{"formula": "Ru(0001) slab with an ordered (2×2) overlayer of O adatoms in threefold hcp positions (¼ monolayer)", "case": "C atom (in CH3; bonded to 3 H, and to 3 Ru of the surface) of reacted AlMe3 (split into C2H6Al (on O and Ru) and CH3 (on Ru)), coverage 0.99 per nm²", "xc": "r²SCAN+rVV10", "remark": "other products may be lower", "shortest C-H bond distance [Å]": 1.09, "max. C-H bond distance [Å]": 1.15, "minimum C–Ru bond distance to the substrate [Å]": 2.24, "maximum C–Ru bond distance to the substrate [Å]": 2.49, "perpendicular height above the outermost heavy atom of the adsorbate-free substrate [Å]": 0.6}
{"formula": "hydroxylated m-HfO2(-111) slab with 2.3 singly coordinated and 2.3 bridge-bonded OH groups per nm² of surface", "case": "C atom (in C4H11HfN2; bonded to 3 H and N; one of 3 alike) of the adsorbed product of the step O-Hf(NMe2)3* → O-Hf(NMe2)(NMeCH2)* + HNMe2 (earlier: Hf(NMe2)4 binds at O-H and loses NMe2 as HNMe2), coverage 0.76 per nm²", "xc": "r²SCAN+rVV10", "remark": "the product may have lower forms", "shortest C-H bond distance [Å]": 1.09, "max. C-H bond distance [Å]": 1.10, "interatomic distance between bonded C and N atoms [Å]": 1.48, "perpendicular height above the outermost heavy atom of the adsorbate-free substrate [Å]": 1.3}
{"formula": "Mo(110) with half a monolayer of O adsorbed at three-fold hollows in a (2×1) pattern", "case": "C atom (bonded to 3 H and C) of intact adsorbed BuSH, coverage 0.89 per nm²", "xc": "r²SCAN+rVV10", "remark": "at best metastable, as a reacted form is lower", "shortest C-H bond distance [Å]": 1.09, "max. C-H bond distance [Å]": 1.10, "bonded C–C distance [Å]": 1.52, "perpendicular height above the outermost heavy atom of the adsorbate-free substrate [Å]": 2.7}
{"formula": "a-SiO2 (4.1 OH/nm²)", "case": "C atom (in a molecule with no bond to the surface; bonded to 2 H and 2 C) of intact adsorbed (2,4-dimethylpentadienyl)(ethylcyclopentadienyl)ruthenium, coverage 0.69 per nm²", "xc": "r²SCAN+rVV10", "remark": "one small patch, and a learned potential made the glass; the surface is metastable, as it has a lower form", "shortest C-H bond distance [Å]": 1.09, "max. C-H bond distance [Å]": 1.10, "shortest C–C bond [Å]": 1.50, "longest C–C bond length [Å]": 1.52, "perpendicular height above the outermost heavy atom of the adsorbate-free substrate [Å]": 0.7}
{"formula": "a-Al2O3 (7.2 OH/nm²)", "case": "C atom (bonded to 3 H and N; one of 4 alike) of intact adsorbed SiH2(NMe2)2, coverage 0.90 per nm²", "xc": "r²SCAN+rVV10", "remark": "one small patch, and a learned potential made the glass; the surface is metastable, as it has a lower form", "shortest C-H bond distance [Å]": 1.09, "max. C-H bond distance [Å]": 1.10, "interatomic distance between bonded C and N atoms [Å]": 1.49, "perpendicular height above the outermost heavy atom of the adsorbate-free substrate [Å]": 0.6}